Computed values

Task: estimate the AM05 result for BaCu<sub>2</sub>HfS<sub>4</sub> (barium copper hafnium sulfide) in No. 23.
Answer: cell volume per atom 23.0 Å3/atom

Task: estimate the r2SCAN meta-GGA result for CdZn<sub>2</sub>Te<sub>3</sub> (cadmium zinc telluride) in No. 9 (-0.75% biaxial strain parallel to (001)).
Answer: ε<sub>s</sub> 10.6

Q: What does DFT (PBEsol) give for Cd<sub>2</sub>HgS<sub>2</sub>Se in No. 44?
A: The cell volume per atom is 26.0 Å3/atom.

Task: estimate the DFT (PBEsol) result for W5AlN6 in P3m1.
Answer: enthalpy of formation -0.38 eV atom⁻¹

Task: estimate the MACE-MPA-0 (machine-learned potential) result for intermetallic ZnAl<sub>3</sub> in No. 65.
Answer: enthalpy of formation 0.02 eV atom⁻¹

Q: What does PET-OMAD-S+D3(BJ) (machine-learned potential) give for GaAl2P3 in P3m1 (+3% uniaxial strain along [0001])?
A: The orientation-averaged phonon thermal conductivity at room temperature is 40.78 W/m·K, the basal-plane (⊥ c) lattice thermal conductivity at room temperature is 46.10 W/m·K, the c-axis κ<sub>lat</sub> at room temperature is 30.14 W/m·K and the average κ<sub>L</sub> at room temperature (isotopically pure) is 41.79 W/m·K.

Q: What does r2SCAN meta-GGA give for Ti<sub>6</sub>SeO<sub>5</sub> in No. 189?
A: The lowest zone-center optical phonon frequency (negative if imaginary) is 172.1 1/cm.

Q: What does DFT-LDA give for LaZnIn2 in P4/mmm?
A: The calculated VBM–CBM gap is 0.00 eV.